Calculated properties

Calculations on the carbon-carbon pair (C_{As}–C_{As}) in CuAu-type In0.5Ga0.5As (In and Ga in alternate (001) planes (the real alloy is mostly random), charge +2, C1 symmetry, local vibrational mode: the 4th highest of 4 found about its light atoms) with r²SCAN (remark: may lie within the host's longitudinal optical band) yield an angle of the motion from the c axis (for the other of the defect's two C) of 49 degrees.
With r²SCAN, we obtain for the beryllium-boron pair (Be_{i}–B_{Ga}) in wurtzite GaN (P63mc, hexagonal) (charge +2, Cs symmetry, local vibrational mode: the 11th highest of 13, in a phonon gap) an angle of the motion from the c axis (for the defect's B) of 85 degrees.